Calculated properties

Calculations on Cr2S3Se (P3m1) (-0.5% biaxial strain in the (0001) plane) with rev-vdW-DF2 yield an electron band mass of 1.31 m0.

With vdW-DF-C09, we obtain for tetragonal BaAgPO₄ (P-42c) an electron band mass of 0.48 m0.

With PET-OMat-S (machine-learned potential), we obtain for orthorhombic CrPt₃As₂ (Ibam) (remark: not the ground state; without LO-TO splitting) a highest optical phonon frequency at Γ of 266 cm^-1.

Calculations on cubic MoMg₆ (Fm-3m) with DFT (LDA) yield a ΔE_f of 0.26 eV/atom.

Calculations on tetragonal KLaCl₄ (P4/mmm) with DFT-PBEsol yield a bulk modulus B of 31 GPa.

With SevenNet-0 (machine-learned potential), we obtain for tetragonal Sn₂GeSiO₈ (I-4) (remark: without LO-TO splitting) a highest optical phonon frequency at Γ of 810 cm^-1.

With DFT-r2SCAN, we obtain for orthorhombic Ru₂Ni₃Al₃Si₂ (Amm2) an atomic volume of 12.0 Å^3/atom.

With DFT-r2SCAN, we obtain for Ti3Ni3PtSb4 (Cm) an electron band mass of 0.83 m0.

With SevenNet-l3i5 (machine-learned potential), we obtain for tetragonal Li₄RuO₄ (I4/m) a lowest optical-branch frequency at the BZ center (negative for an imaginary mode) of 171.1 cm^-1.

With AM05, we obtain for MgSc2Fe (P4/mmm) (+2% biaxial strain in the (001) plane) (remark: doubtful) a Fermi-surface average of v_F of 3.090 10⁵ m/s and a strain energy of 6.518 meV per atom.

Calculations on rhombohedral SnGe₃C₆ (R3m) with DFT-r2SCAN yield a density of states N(E) averaged over approximately E_F ± 0.2 eV of 0.159 states/eV per atom.

Calculations on CsGdS2 (R-3m) with DFT-HSE06 yield a calculated bandgap of 2.84 eV.

With DFT-PBEsol, we obtain for rhombohedral Y₂TeS (R3m) a density of states N(E) averaged over approximately E_F ± 0.2 eV of 0.177 states/eV per atom, a Fermi-surface average of v_F of 3.364 10⁵ m/s, a Hill-averaged shear modulus G_H of 50.11 GPa, a Young's modulus (Voigt–Reuss–Hill average) of 125.3 GPa, a ΔE relative to P63/mmc of 16.80 meV per atom and a ν_H of 0.250.

Calculations on monoclinic Ca₂Pt₆Si (C2/m) with DFT-PBEsol (remark: without LO-TO splitting) yield a highest optical phonon frequency at Γ of 419 cm^-1.

Calculations on trigonal K₂BaMnV₂O₈ (P-3m1) with r²SCAN+SOC yield a maximum local spin moment of 4.455 Bohr magnetons and a largest absolute orbital contribution to an atom's magnetic moment of 0.001 Bohr magnetons.

Measurements on WO3 (phase not stated) find a Debye temperature of 380 K (1 to 55 K, calorimetric, heat capacity). With PET-MAD-S 1.6 (machine-learned potential), we obtain for rhombohedral WO₃ (R-3c) a C44 of 40.51 GPa, a ν_H of 0.088, a longitudinal acoustic velocity (polycrystalline average) of 4.188 km/s, a transverse elastic wave velocity in the polycrystal of 2.815 km/s and a θ_D from the mean sound velocity of 386.7 K.

With DFT-r2SCAN, we obtain for Ir2Si (Fm-3m) a density of states N(E) averaged over approximately E_F ± 0.2 eV of 0.799 states/eV per atom, a Fermi-surface average of v_F of 6.686 10⁵ m/s, a Hill-averaged shear modulus G_H of 71.06 GPa, a Young's modulus (Voigt–Reuss–Hill average) of 196.4 GPa, a ν_H of 0.382 and a longitudinal acoustic velocity (polycrystalline average) of 4.904 km/s.

With DFT-HSE06, we obtain for orthorhombic MnCoZn₄ (Immm) a total magnetic moment per atom of 0.98 μB/atom.

With rev-vdW-DF2, we obtain for triclinic H₃Se₂ (P1) (at 4 GPa) an electron band mass of 0.27 m0.

Calculations on rhombohedral CoCu₃Al₃ (R3m) with DFT-HSE06 yield a total magnetic moment per atom of 0.24 μB/atom.

Calculations on Ti2Pt2S6TeSe (P1) with r²SCAN50 yield a calculated smallest direct gap of 3.167 eV.

Calculations on Mn2As2O7 (C2/m) (spins ferromagnetic) with DFT-PBEsol yield a total magnetic moment per atom of 0.91 μB/atom.

With DFT-r2SCAN, we obtain for rhombohedral ZnAl₄As₄Te (R3m) a θ_D from the mean sound velocity of 355.8 K.

Calculations on trigonal Ga₂Al₂SbAs₃ (P3m1) with GFN1-xTB (tight binding) yield an atomic volume of 23.8 Å^3/atom.